Computed values

* AgPS (No. 62): PET-OMat-S (machine-learned potential) B_0 52 GPa